At the SCAN level, η-AuSn₄ (space group Ccce) (remark: doubtful) shows an average DOS within approximately ±0.2 eV of the Fermi level of 0.434 states/eV per atom. At the DFT (r2SCAN) level, CsCl-type RuSi (3 GPa) (remark: doubtful) shows an average DOS within approximately ±0.2 eV of the Fermi level of 0.098 states/eV per atom. According to rev-vdW-DF2, B1 Ga1 N1 Sb1 (space group R3m) has an average DOS within approximately ±0.2 eV of the Fermi level of 0.205 states/eV per atom. At the DFT-PBEsol level, Nb4CP3 (space group Pmmm) (at 5 GPa) shows an average DOS within approximately ±0.2 eV of the Fermi level of 0.552 states/eV per atom. At the DFT-PBEsol level, an atomically thin sheet of Mo1 Re1 S4 (using the MoReSe₄ cell parameters) shows an average DOS within approximately ±0.2 eV of the Fermi level of 0.460 states/eV per atom. At the DFT-PBE level, vacancy-ordered double perovskite Cs₂WCl₆ shows an average DOS within approximately ±0.2 eV of the Fermi level of 1.475 states/eV per atom, a VRH shear modulus G of 4.15 GPa, a Hill-averaged Young's modulus of 10.71 GPa, an elastic stiffness c11 of 12.98 GPa, an elastic stiffness c12 of 6.34 GPa and an elastic stiffness c44 of 4.81 GPa. At the DFT-PBEsol level, Ag1 Na1 O4 (space group P2/m) (using the NaLiO₄ cell parameters) (remark: doubtful: the average over energy may be far from the value at the Fermi level itself, and can even change the other way) shows an average DOS within approximately ±0.2 eV of the Fermi level of 0.531 states/eV per atom. According to DFT-PBEsol, Fe1 Sb2 (space group Pnnm) (-2.25% (010) biaxial strain) (remark: doubtful) has an average DOS within approximately ±0.2 eV of the Fermi level of 0.348 states/eV per atom. According to DFT-PBEsol, MoCo9 (space group P-6m2) (on the lattice of MoRh9) has an average DOS within approximately ±0.2 eV of the Fermi level of 1.239 states/eV per atom, a spin polarization ratio near the Fermi energy of -60.20 % and a largest local spin magnetic moment μ_spin of 1.864 Bohr magnetons. According to DFT (LDA), K1 S1 Se1 Ti1 (space group Pmm2) has an average DOS within approximately ±0.2 eV of the Fermi level of 0.750 states/eV per atom, an average Fermi velocity of 1.342 10⁵ m/s, a spin polarization ratio near the Fermi energy of 61.82 % and a largest local spin magnetic moment μ_spin of 0.652 Bohr magnetons. According to DFT-PBEsol, AuGa2 (space group Fm-3m) has an average DOS within approximately ±0.2 eV of the Fermi level of 0.304 states/eV per atom, an average Fermi velocity of 11.29 10⁵ m/s, a VRH shear modulus G of 18.92 GPa, a Hill-averaged Young's modulus of 52.94 GPa, an elastic stiffness c11 of 102.5 GPa and an elastic stiffness c12 of 79.54 GPa. At the DFT (LDA) level, As2 Pt2 Sr1 (space group P4/nmm) (remark: doubtful) shows an average DOS within approximately ±0.2 eV of the Fermi level of 0.617 states/eV per atom. According to DFT (LDA), delta-HfN has an average DOS within approximately ±0.2 eV of the Fermi level of 0.303 states/eV per atom and an average Fermi velocity of 10.98 10⁵ m/s. At the WC level, Ga (space group I-43d) shows an average DOS within approximately ±0.2 eV of the Fermi level of 0.425 states/eV per atom. According to DFT-PBEsol, hexagonal VSi₂ (-0.8% [112̄0] uniaxial strain) has an average DOS within approximately ±0.2 eV of the Fermi level of 0.588 states/eV per atom, a strain energy per atom of 1.002 meV/atom and a tension-positive uniaxial stress of -3.063 GPa. At the optB88-vdW level, O1 Pt1 S1 (space group P4/nmm) shows an average DOS within approximately ±0.2 eV of the Fermi level of 0.617 states/eV per atom.